Relaxed structures from a DFT study of an O vacancy near the interface of amorphous SiO2 on β-Ga2O3(010)

They can include metastable forms and reference structures, such as a clean host or a free molecule. Learned potentials proposed many of the starting structures, and made any amorphous part.

A periodic cell (Ga64O176Si40), relaxed in r2SCAN:
280
Lattice="12.2476 0 0 -2.7362 11.2917 0 0 0 24.9266" pbc="T T T"
O 1.217 3.083 0.149
O 8.738 5.109 0.35
O 9.928 2.7 0.45
Ga 6.731 5.105 0.533
Ga 9.79 6.699 0.464
O 7.657 10.488 0.538
Ga 0.21 4.515 0.61
Ga 4.097 0.904 0.677
O 6.101 1.331 0.812
O 5.247 4.183 0.752
O 4.589 7.026 0.793
O 8.406 8.04 0.769
O 3.958 9.596 0.787
O 1.111 6.084 0.891
O 2.201 0.64 1.018
O 0.562 8.776 0.994
Ga 5.555 10.349 0.973
Ga -2.178 11.193 1
Ga 2.874 6.39 1.217
O -1.508 6.792 2.052
O -0.733 4.105 2.196
Ga 0.402 7.429 2.219
Ga 2.879 9.522 2.217
O -2.234 9.761 2.187
O -0.019 1.161 2.31
Ga 4.453 3.814 2.276
O 6.929 5.888 2.289
Ga 7.08 1.518 2.396
O 3.766 2.113 2.351
O 7.824 3.21 2.378
Ga 9.74 3.374 2.399
Ga 5.655 7.196 2.406
O 6.327 8.921 2.35
O 1.772 10.941 2.359
O 8.355 0.18 2.485
Ga 1.865 1.756 2.463
O 3.148 5.111 2.504
O 2.429 7.688 2.519
Ga 8.267 9.056 2.482
O 9.238 4.8 3.748
Ga 9.874 6.546 3.707
Ga -1.088 9.916 3.703
Ga 11.223 0.868 3.793
O 10.004 2.235 3.845
Ga 0.265 4.279 3.765
Ga 7.236 4.556 3.765
O 0.031 8.48 3.791
O 3.955 9.624 3.824
O 2.259 0.381 3.889
Ga 4.289 0.657 3.889
O 6.107 1.292 3.921
O 1.521 2.95 3.856
O 5.411 3.978 3.864
O 0.856 6.032 3.851
O 4.72 6.911 3.933
O 8.591 7.858 3.854
Ga 5.777 10.201 3.923
O 7.819 10.412 3.864
Ga 2.863 6.307 4.007
O -0.712 4.022 5.308
O -1.467 6.702 5.309
Ga 2.978 9.366 5.349
O -2.062 9.674 5.293
O 8.35 0.056 5.437
O -0.068 1.071 5.359
Ga 7.127 1.425 5.435
Ga 1.769 1.674 5.361
O 3.754 1.952 5.363
O 7.745 3.174 5.353
Ga 9.707 3.419 5.369
Ga 4.38 3.716 5.375
O 7.01 5.679 5.364
Ga 5.779 7.033 5.438
Ga 0.362 7.321 5.356
O 2.35 7.601 5.42
O 6.349 8.82 5.372
Ga 8.351 9.073 5.385
O 1.723 10.704 5.398
O 3.142 5.081 5.452
O 9.939 2.182 6.838
Ga 0.318 4.193 6.823
O 9.196 4.709 6.84
Ga 9.784 6.474 6.849
Ga -1.067 9.828 6.844
O 2.269 0.308 6.879
Ga 4.254 0.567 6.929
Ga 11.181 0.846 6.884
O 6.08 1.149 6.922
O 1.541 2.831 6.853
O 5.364 3.87 6.928
Ga 7.208 4.448 6.878
O 0.899 5.954 6.904
O 8.565 7.852 6.853
O 0.112 8.433 6.913
O 3.971 9.533 6.901
Ga 5.818 10.114 6.899
O 7.845 10.372 6.883
Ga 2.911 6.239 6.98
O 4.777 6.84 6.962
Ga 1.776 1.588 8.328
Ga 9.702 3.316 8.347
O -0.705 3.941 8.322
O 8.334 0.032 8.402
O -0.05 0.971 8.414
O 3.76 1.889 8.412
O 7.686 3.063 8.351
O -1.502 6.608 8.424
Ga 0.356 7.204 8.447
O 2.359 7.552 8.418
O 6.349 8.812 8.397
Ga 8.347 9.061 8.351
Ga 2.961 9.312 8.433
O -2.06 9.606 8.389
Ga 7.039 1.332 8.477
Ga 4.397 3.664 8.504
O 3.197 5.058 8.486
O 6.975 5.591 8.455
Ga 5.816 7.012 8.491
O 1.705 10.652 8.48
O 9.232 4.568 9.745
O 1.495 2.782 9.756
Ga 0.303 4.164 9.827
O 8.512 7.789 9.79
O 10.044 2.106 9.869
Ga 7.23 4.349 9.943
O 0.941 5.879 9.92
Ga 9.692 6.362 9.923
Ga -1.065 9.713 9.943
Ga 5.803 10.135 9.852
O 7.813 10.359 9.927
O 2.264 0.197 9.953
Ga 4.205 0.568 10.003
Ga 11.255 0.775 9.99
O 6.049 1.086 10.017
Ga 2.917 6.274 9.985
O 4.784 6.997 9.987
O -0.076 8.203 10.03
O 3.947 9.616 9.952
O 5.385 3.799 10.082
Ga 1.82 1.832 11.335
O 3.677 1.861 11.338
O 7.817 3.135 11.273
Ga 9.721 3.288 11.309
O 2.393 7.586 11.316
Ga 8.15 8.805 11.308
O -0.64 3.852 11.396
O -2.322 9.627 11.394
O 8.23 0.108 11.468
Ga 7.039 1.522 11.539
O 3.654 5.259 11.461
O 7.068 5.761 11.469
O 6.266 9.081 11.51
Ga 3.047 9.255 11.544
O 0.109 0.892 11.588
Ga 4.192 3.563 11.626
Ga 5.268 6.343 11.622
O 9.737 6.032 11.734
Ga 0.598 7.179 11.66
O 1.596 10.427 11.757
O 1.742 3.324 12.417
Si 8.328 6.245 12.526
Si -2.22 10.838 12.481
Si 5.564 10.158 12.568
Si 0.376 4.151 12.732
O -0.046 8.546 12.697
O 0.526 5.734 12.781
O 8.141 7.802 12.828
O 5.932 1.601 12.947
O 9.804 2.384 12.892
O -0.681 11.119 12.893
O 4.12 9.621 12.952
Si 0.55 9.989 12.976
O 5.016 6.637 13.375
O 4.882 3.927 13.501
O 9.043 10.498 13.675
O 6.441 10.627 13.81
O 8.332 5.338 13.851
O -0.29 3.418 14.017
Si 5.805 2.63 14.147
Si 10.576 2.611 14.277
Si 4.569 5.432 14.323
O 1.122 9.991 14.491
Si 7.793 10.901 14.645
O 7.222 3.136 14.665
O 3.028 5.435 14.838
O 10.757 1.159 15.011
Si 8.323 4.254 15.049
O 9.728 3.539 15.291
O 4.962 2.015 15.356
O 5.582 5.355 15.56
O 1.341 7.478 15.567
Si 1.296 9.098 15.834
O 7.714 9.929 15.919
Si 2.351 6.286 16.061
O 7.075 7.386 16.365
O 7.95 4.947 16.455
O 2.703 9.525 16.499
O 5.217 9.214 16.58
Si 6.646 5.87 16.665
O 3.628 7.062 16.722
Si 6.787 8.914 16.769
Si 4.596 2.108 16.914
O 0.173 9.472 16.944
O 3.1 1.521 17.039
O 1.626 5.26 17.114
Si 3.85 8.614 17.164
O 4.63 3.645 17.428
O 5.601 1.266 17.872
O 6.085 5.648 18.173
O 0.828 1.905 18.331
O 7.057 9.057 18.339
O 10.548 2.183 18.406
O 8.793 11.001 18.432
Si 2.35 1.413 18.463
O 7.994 2.022 18.523
Si 0.02 9.688 18.547
Si 5.249 4.385 18.743
Si 1.087 5.469 18.652
O -0.524 5.38 18.764
O 3.737 8.588 18.786
Si 11.746 1.242 18.922
O -0.434 11.177 18.935
O 1.587 6.969 18.951
O -1.126 8.665 19.022
Si 6.51 1.773 19.12
Si 9.269 2.688 19.251
Si 7.879 9.992 19.333
O 9.384 4.292 19.394
O 1.376 9.466 19.404
O 3.13 2.344 19.523
O 6.078 3.273 19.582
Si 2.376 8.21 19.594
O 1.606 4.443 19.807
O 4.094 4.841 19.77
Si 10.56 5.286 19.889
O 9.841 6.7 20.117
Si 10.169 8.261 20.243
O 6.402 0.734 20.348
Si 2.991 3.762 20.311
O 8.781 9.048 20.253
O 6.915 10.835 20.321
O 11.673 1.16 20.559
O 9.272 2.105 20.765
O 2.657 7.823 21.122
Si 10.179 0.83 21.188
O -1.001 4.885 21.322
O -1.383 8.635 21.653
Si 5.737 0.391 21.795
O 4.221 0.935 21.817
O 3.2 3.407 21.877
O 3.214 10.114 22.124
Si 2.857 8.591 22.524
O 10.082 0.55 22.729
Si 3.424 2.007 22.764
O -0.237 2.888 22.848
Si 11.102 4.22 22.771
O 6.544 1.212 22.931
O 1.907 1.432 22.972
O 9.525 3.817 22.951
O 4.085 7.758 23.239
Si -1.873 8.714 23.176
O 1.518 8.442 23.424
O 8.822 9.287 23.35
O 10.338 7.251 23.804
Si 0.762 2.101 23.854
O -0.874 9.693 23.989
O 6.382 6.281 24.056
O 4.07 2.206 24.201
O -0.875 5 24.172
Si 5.29 7.434 24.235
O 6.221 8.819 24.319
Si 7.006 1.548 24.4
O 7.492 3.122 24.388
O -0.156 0.874 24.5
Ga 10.196 0.93 24.464
Si 9.001 3.705 24.45
Si 0.709 9.435 24.472
O 1.536 10.782 24.456
Si 7.815 9.089 24.573
O 8.328 0.618 24.755

A periodic cell (Ga128O351Si80, charge +2), relaxed in HSE06:
559
Lattice="9.5114 11.2917 0 -14.9839 11.2917 0 0 0 24.9266" pbc="T T T"
O -1.526 14.39 0.136
O 1.224 3.1 0.151
O -6.246 16.417 0.336
O -3.498 5.134 0.366
O -5.052 14.021 0.441
O -2.311 2.735 0.461
Ga -5.525 5.092 0.529
Ga -2.466 6.729 0.481
O -4.629 10.495 0.53
O 7.63 10.505 0.534
Ga -8.257 16.408 0.506
Ga -5.214 18.019 0.451
Ga 0.219 4.539 0.591
Ga -2.527 15.826 0.581
Ga -10.87 12.194 0.656
Ga 1.378 12.203 0.676
O -7.656 7.028 0.791
O 4.602 7.033 0.784
O -3.843 8.067 0.783
O -8.253 9.602 0.81
O 3.996 9.607 0.811
O -8.87 12.635 0.809
O 3.377 12.649 0.83
O -9.716 15.468 0.765
O 2.51 15.469 0.793
O -6.582 19.363 0.767
O 1.125 6.097 0.903
O -1.618 17.381 0.904
O 0.544 8.786 0.988
Ga -6.672 10.381 0.977
Ga 5.572 10.393 0.979
Ga -14.398 11.22 1.001
Ga -2.14 11.216 0.998
O -12.759 11.953 1.02
O -0.508 11.96 1.035
O -2.226 20.077 0.971
Ga 2.884 6.415 1.211
Ga 0.143 17.694 1.22
O -4.254 18.097 2.034
O -1.504 6.816 2.06
O -0.721 4.135 2.185
Ga 0.409 7.45 2.212
Ga -9.344 9.538 2.223
Ga 2.904 9.545 2.225
O -2.236 9.8 2.195
O -3.462 15.423 2.187
Ga -2.336 18.741 2.192
O -4.975 21.086 2.186
O 0.011 1.176 2.316
O -5.33 5.896 2.285
O -2.723 12.47 2.31
Ga -10.524 15.123 2.279
Ga 1.717 15.123 2.316
O -8.055 17.199 2.269
Ga -2.498 3.408 2.395
Ga -6.591 7.212 2.399
Ga 5.662 7.223 2.389
O -5.911 8.933 2.373
O 6.338 8.944 2.367
O -10.458 10.95 2.357
O 1.795 10.958 2.366
Ga -7.898 12.827 2.39
Ga 4.353 12.837 2.408
O -11.201 13.42 2.367
O 1.043 13.418 2.396
O -7.144 14.513 2.387
O 5.101 14.522 2.398
Ga -5.231 14.677 2.364
O 3.175 5.143 2.501
O -9.828 7.71 2.509
O 2.442 7.713 2.512
Ga -3.977 9.077 2.483
O -6.636 11.483 2.501
O 5.619 11.494 2.504
Ga -13.097 13.072 2.452
Ga -0.85 13.06 2.482
O 0.418 16.427 2.516
Ga -6.718 20.375 2.472
Ga 0.281 4.31 3.741
O -3.002 4.826 3.749
Ga -2.363 6.568 3.706
Ga -1.081 9.94 3.705
Ga -7.745 15.883 3.722
O -5.745 16.104 3.748
Ga -5.113 17.856 3.677
Ga -3.825 21.231 3.692
Ga -1.013 0.893 3.783
O -2.221 2.265 3.835
O 1.532 2.974 3.84
Ga -5.01 4.585 3.755
O 0.038 8.505 3.788
O -8.295 9.633 3.84
O 3.963 9.642 3.841
Ga -3.742 12.168 3.771
O -4.956 13.541 3.809
Ga -2.47 15.589 3.756
O -6.381 19.178 3.844
O -2.719 19.785 3.777
O 0.877 6.059 3.851
O -7.529 6.937 3.931
O 4.743 6.934 3.927
O -3.637 7.887 3.855
Ga -6.471 10.205 3.925
Ga 5.779 10.223 3.928
O -4.426 10.434 3.873
O 7.827 10.438 3.872
O -12.706 11.69 3.889
O -0.453 11.693 3.908
Ga -10.683 11.973 3.872
Ga 1.569 11.976 3.886
O -8.871 12.612 3.919
O 3.381 12.61 3.934
O -1.215 14.263 3.865
O -9.556 15.294 3.866
O 2.681 15.289 3.898
O -1.875 17.338 3.866
Ga 2.879 6.338 3.994
Ga 0.131 17.618 4.005
O -0.049 1.082 5.349
Ga -2.528 3.45 5.349
O -0.695 4.051 5.282
O -1.457 6.731 5.303
Ga 0.368 7.354 5.342
O -2.051 9.712 5.299
O -2.771 12.375 5.331
Ga -13.204 12.998 5.327
Ga -5.279 14.716 5.303
O -3.458 15.331 5.304
O -4.213 18 5.282
Ga -2.384 18.637 5.32
O -4.788 20.986 5.291
O 3.17 5.116 5.443
O -5.239 5.707 5.353
Ga -6.479 7.049 5.439
Ga 5.791 7.058 5.43
O -9.909 7.619 5.433
O 2.366 7.63 5.421
O -5.902 8.832 5.383
O 6.357 8.844 5.387
Ga -3.889 9.085 5.376
Ga -9.268 9.381 5.359
Ga 2.984 9.399 5.36
O -10.497 10.743 5.406
O 1.745 10.748 5.411
O -6.663 11.342 5.448
Ga -7.859 12.724 5.43
Ga 4.403 12.749 5.439
Ga -0.947 13.004 5.359
O -11.218 13.275 5.376
O 1.025 13.28 5.407
O -7.224 14.469 5.378
O 5.024 14.492 5.364
Ga -10.582 15.04 5.376
Ga 1.674 15.039 5.425
O -7.946 16.999 5.353
Ga -6.63 20.392 5.364
O 5.606 11.363 5.451
O 0.426 16.397 5.454
O -2.274 2.208 6.82
O 1.537 2.869 6.816
Ga 0.328 4.247 6.787
O -3.017 4.731 6.822
Ga -2.463 6.504 6.833
O -3.662 7.89 6.846
Ga -1.055 9.867 6.844
Ga -3.752 12.098 6.837
O -5.011 13.425 6.754
Ga -2.455 15.502 6.827
Ga -7.762 15.774 6.841
Ga -5.247 17.763 6.786
O -6.412 19.173 6.839
Ga -3.795 21.146 6.834
Ga -1.053 0.865 6.864
Ga -5.019 4.495 6.862
O 0.901 6.002 6.885
Ga 2.914 6.29 6.95
O 0.121 8.475 6.903
O 3.969 9.547 6.921
O -8.297 9.552 6.926
Ga -6.438 10.113 6.901
Ga 5.807 10.133 6.904
O -4.409 10.377 6.872
O 7.842 10.396 6.888
O -12.704 11.622 6.881
O -0.448 11.646 6.913
Ga -10.723 11.897 6.913
Ga 1.536 11.913 6.924
O -8.892 12.516 6.946
O 3.357 12.495 6.933
O -1.232 14.153 6.864
O -9.597 15.195 6.936
O -5.771 15.975 6.865
O -1.827 17.238 6.902
O -2.641 19.725 6.916
O 4.81 6.842 6.968
O -7.478 6.864 6.975
O 2.641 15.215 6.987
Ga 0.187 17.538 6.965
Ga -5.226 14.494 8.223
Ga -2.501 3.349 8.314
O -0.663 3.956 8.297
Ga -3.907 9.09 8.343
Ga -13.23 12.949 8.26
Ga -0.954 12.944 8.317
O 5.006 14.383 8.336
O -4.21 17.788 8.298
Ga -6.655 20.398 8.32
O -0.026 0.955 8.4
O 3.142 5.089 8.439
O -5.155 5.678 8.395
O -1.499 6.639 8.403
Ga 0.347 7.24 8.42
O 2.354 7.597 8.411
O -5.922 8.824 8.407
O 6.353 8.813 8.432
O -2.061 9.655 8.382
O 5.578 11.329 8.416
O -6.654 11.354 8.408
O -2.798 12.324 8.394
O -11.261 13.216 8.413
O -7.157 14.413 8.427
O -3.484 15.257 8.363
Ga -2.378 18.431 8.37
O -4.781 20.899 8.384
Ga -6.422 7.006 8.507
Ga 5.829 7.011 8.502
O -9.961 7.591 8.456
Ga -9.295 9.344 8.458
Ga 2.962 9.359 8.457
O -10.529 10.709 8.496
O 1.742 10.735 8.494
Ga -7.916 12.67 8.48
Ga 4.326 12.669 8.477
O 1.023 13.277 8.477
Ga -10.625 15.01 8.499
O 0.408 16.371 8.476
O -7.921 16.909 8.455
Ga 1.71 15.064 8.612
O -2.143 2.122 9.836
O 1.462 2.755 9.771
Ga 0.303 4.179 9.815
O -2.923 4.576 9.752
O -3.73 7.828 9.772
Ga -6.442 10.15 9.848
O -4.45 10.42 9.85
O -1.304 14.032 9.833
O -6.398 19.141 9.757
Ga -4.888 4.361 9.883
O 0.918 5.897 9.905
Ga 2.875 6.306 9.931
Ga -2.545 6.399 9.9
Ga -1.092 9.706 9.945
Ga 5.797 10.162 9.876
O 7.798 10.374 9.909
Ga -10.767 11.992 9.948
O -4.866 13.564 9.883
Ga -2.453 15.433 9.873
Ga -7.931 15.635 9.89
Ga -4.875 18.16 9.937
Ga -0.987 0.766 9.966
O -7.472 6.887 9.997
O 4.772 6.941 9.982
O -0.073 8.224 10.015
O -8.299 9.607 9.977
O 3.957 9.614 9.985
O -12.696 11.45 10
O -0.472 11.481 9.962
Ga 1.483 11.981 9.969
Ga -3.751 12.096 9.951
O -8.92 12.45 10.006
O 3.309 12.486 10.011
O -9.644 15.11 10.007
O -1.868 17.167 9.96
Ga 0.164 17.572 9.967
Ga -3.852 21.03 9.964
O 2.772 15.408 10.089
O -3.256 19.262 10.119
O -7.051 14.508 11.143
O -5.447 16.77 11.084
O 5.143 14.391 11.229
Ga -2.494 3.241 11.296
O -9.898 7.586 11.28
O 2.389 7.589 11.3
Ga -4.125 8.758 11.32
Ga -0.944 12.896 11.286
Ga -13.203 12.976 11.26
Ga -6.83 20.09 11.298
O -0.595 3.836 11.406
O 3.556 5.189 11.392
O -5.023 5.721 11.39
Ga -6.945 5.76 11.377
O -2.37 9.611 11.384
O -11.36 13.149 11.381
O 0.892 13.158 11.392
O 0.732 16.363 11.359
O -8.02 16.955 11.394
O -5.094 20.935 11.401
O -5.932 9.217 11.506
O 5.455 11.389 11.471
O -6.789 11.49 11.489
Ga -7.948 12.926 11.52
Ga -5.2 14.548 11.456
O -3.332 15.088 11.496
O 0.092 0.862 11.618
Ga 5.156 6.162 11.586
Ga 0.593 7.191 11.64
O 6.361 9.113 11.621
Ga -9.178 9.234 11.582
Ga 3.042 9.253 11.578
O -2.699 12.143 11.591
Ga 4.282 12.847 11.557
O -2.418 6.151 11.705
O -10.678 10.328 11.823
O 1.594 10.407 11.817
Ga -2.078 18.37 11.772
Ga -11.389 14.838 12.058
Ga 0.775 14.791 12.178
Si -6.611 17.266 12.212
O 1.742 3.239 12.46
Si -3.851 6.24 12.488
Si -2.282 10.795 12.488
O -6.453 18.804 12.533
Si -4.999 22.099 12.529
Si -6.677 10.239 12.572
Si 5.565 10.187 12.607
O -1.032 14.418 12.574
Si 0.371 4.158 12.742
O 0.616 5.715 12.745
O -0.08 8.532 12.685
O -2.809 19.74 12.716
O -4.128 7.773 12.835
O -0.732 11.109 12.836
Si -2.373 15.351 12.846
O -2.374 2.358 12.879
O -12.971 11.027 12.941
O -9.039 13.007 12.923
O -2.142 16.915 12.867
O -8.09 9.63 12.958
O 4.149 9.577 12.965
Si -11.728 9.901 13.012
Si 0.513 9.973 12.98
O 3.219 12.827 12.99
O -5.176 13.59 12.973
O -7.176 6.279 13.129
O 5 6.539 13.329
O -6.378 16.375 13.528
O -3.224 10.467 13.707
O 1.935 15.045 13.696
O -10.311 15.183 13.656
O -6.033 21.714 13.663
O -3.791 5.303 13.789
O -5.815 10.684 13.832
O 6.385 10.729 13.858
O -0.283 3.46 14.036
O -3.068 14.67 14.12
Si 3.05 13.821 14.204
Si -9.235 13.939 14.18
Si -1.648 2.61 14.279
Si 1.844 16.674 14.332
Si 4.507 5.466 14.395
Si -4.434 13.827 14.379
O -11.18 9.921 14.523
O 0.994 10.006 14.517
O 4.418 14.515 14.604
O -7.871 14.596 14.649
Si -4.467 10.864 14.688
Si 7.76 10.932 14.671
O 0.298 16.783 14.824
O 2.962 5.521 14.856
Si -6.632 15.579 14.93
O -1.396 1.168 14.999
Si -3.921 4.258 15.006
O -4.199 12.398 15.098
O -2.56 3.472 15.281
O -5.341 14.738 15.344
O 2.348 13.116 15.444
O -9.954 13.185 15.38
O -6.668 5.422 15.564
O 1.254 7.515 15.604
O -9.453 16.724 15.606
O -1.42 18.739 15.606
Si -10.984 9.062 15.879
Si 1.194 9.133 15.865
O -4.557 9.89 15.943
O 7.652 9.989 15.955
Si 2.291 6.356 16.096
Si -0.381 17.574 16.089
O -6.953 16.502 16.192
O -4.281 4.964 16.401
O -5.161 7.385 16.436
O -8.016 18.785 16.415
O -9.573 9.509 16.511
O 2.603 9.588 16.5
O -7.057 9.194 16.579
O 5.122 9.325 16.556
Si -8.318 17.236 16.634
Si -5.582 5.864 16.68
O 3.571 7.151 16.715
O -8.632 7.062 16.753
Si -5.493 8.904 16.812
Si 6.679 9.018 16.805
Si -10.348 13.325 16.935
O -12.105 9.442 16.974
O 0.081 9.49 16.977
O -11.863 12.792 17.039
Si 1.914 13.295 16.978
O 1.617 5.292 17.131
O 0.398 12.761 17.07
O -1.084 16.517 17.118
Si -8.421 8.614 17.186
Si 3.771 8.706 17.158
O -10.258 14.874 17.396
O 1.983 14.853 17.418
O -9.372 12.48 17.909
O 2.879 12.468 17.975
O -8.758 16.843 18.141
O -6.123 5.584 18.178
O 0.832 1.871 18.319
O -1.915 13.171 18.299
O -1.691 2.131 18.399
O -5.266 9.09 18.377
O 6.902 9.178 18.371
O -4.437 13.414 18.375
O -3.448 10.952 18.466
O 8.805 10.958 18.493
Si -12.625 12.691 18.46
Si -0.396 12.685 18.474
O -6.98 13.268 18.507
O 5.272 13.289 18.54
Si -12.265 9.668 18.574
Si -0.05 9.685 18.583
Si 1.102 5.487 18.678
Si -9.656 15.621 18.715
Si 2.551 15.616 18.746
O -3.24 16.643 18.742
Si -1.631 16.736 18.655
O -0.503 5.387 18.786
O -8.54 8.603 18.802
O 3.684 8.668 18.776
Si -0.488 1.21 18.938
O -12.667 11.173 18.946
Si -3.232 12.496 18.913
O -1.136 18.234 18.946
O 1.598 6.984 18.969
O -1.189 8.656 19.04
O -0.484 11.174 18.98
O -3.931 19.968 19.016
Si -8.448 13.009 19.137
Si -2.954 2.669 19.243
Si 3.81 13.026 19.18
Si -5.701 13.945 19.219
O -5.575 15.549 19.325
O -2.83 4.271 19.355
O -10.923 9.418 19.436
O 1.31 9.464 19.426
Si -4.393 9.975 19.368
Si 7.836 9.986 19.374
O -11.845 13.639 19.499
O 0.38 13.62 19.526
Si -9.891 8.191 19.608
Si 2.35 8.247 19.605
O -8.874 14.51 19.588
O 3.363 14.526 19.62
O -10.828 16.108 19.706
O 1.377 16.09 19.736
O 1.659 4.466 19.811
O -1.112 15.726 19.816
Si -1.68 5.271 19.89
Si -4.412 16.54 19.855
O -2.421 6.667 20.136
O -5.136 17.943 20.092
Si -4.875 19.512 20.223
O -6.304 20.217 20.214
Si 3.042 3.766 20.284
Si -2.126 8.231 20.263
O -3.53 8.984 20.272
Si 0.269 15.038 20.31
O -5.327 10.84 20.354
O 6.939 10.843 20.397
O -8.55 11.986 20.371
O 3.726 12.007 20.417
O -3.302 12.454 20.548
O -0.551 1.172 20.572
O -5.697 13.403 20.744
O 6.566 13.414 20.767
O -9.595 7.805 21.13
O 2.666 7.867 21.123
Si -4.791 12.138 21.187
Si 7.472 12.151 21.214
O -0.994 4.865 21.316
O -3.734 16.136 21.287
O -4.188 19.924 21.623
O -1.419 8.63 21.657
Si -9.233 11.662 21.811
Si 3.024 11.689 21.845
O -10.743 12.219 21.819
O 1.509 12.231 21.837
O -11.721 14.702 21.847
O 0.489 14.695 21.874
O -9.031 10.096 22.141
O 3.237 10.127 22.187
Si -9.388 8.572 22.529
Si 2.863 8.602 22.539
O -4.888 11.881 22.728
Si -11.533 13.309 22.749
Si -3.876 15.507 22.749
Si -1.141 4.224 22.77
O 7.366 11.897 22.754
Si 0.703 13.304 22.771
O -2.981 14.17 22.847
O -0.238 2.893 22.863
O -8.428 12.489 22.941
O -5.456 15.121 22.939
O -2.72 3.835 22.96
O 3.814 12.535 22.969
O -0.819 12.741 22.976
O -13.06 12.766 22.964
O -8.162 7.739 23.239
O 4.081 7.75 23.24
Si -1.874 8.728 23.185
Si -4.623 20.019 23.157
O -10.72 8.426 23.433
O 1.525 8.445 23.434
O -3.42 9.307 23.373
O -6.162 20.609 23.358
O -1.902 7.278 23.833
Si -1.97 13.402 23.849
O -4.656 18.566 23.801
Si 0.778 2.119 23.855
O -3.595 20.994 23.932
O -0.862 9.711 23.974
O -8.607 17.574 24.037
O -5.877 6.254 24.054
O -3.595 16.305 24.133
O -0.863 5.016 24.156
Si -6.953 7.419 24.226
Si 5.296 7.44 24.22
O -10.893 13.495 24.189
O 1.339 13.502 24.21
O -6.018 8.793 24.301
O 6.225 8.818 24.299
Si -7.968 12.856 24.398
Si 4.283 12.88 24.426
O -7.485 14.43 24.378
O 4.764 14.457 24.416
Si -5.979 15.018 24.434
O -0.137 0.892 24.513
Si -3.232 3.742 24.46
Si -11.544 9.431 24.451
Si 0.711 9.441 24.47
O -10.704 10.767 24.46
O 1.546 10.78 24.474
Ga -4.778 12.237 24.458
O -2.882 12.173 24.511
Ga 7.475 12.261 24.481
Si -4.442 9.096 24.574
Si -7.179 20.403 24.565
O -6.643 11.944 24.769
O 5.605 11.961 24.782
